DFT results

compound, symmetry, method, remark, calculated reach of empty surface states into the gap [eV], calculated reach of filled surface states into the gap [eV], calculated part of the gap that surface states fill [eV]
Cu2MgSnTe4, "I-42m, no. 121", a search for surface states (r2SCAN), "a narrow gap among heavy atoms, without spin-orbit coupling", 0.00, 0.00, 0.00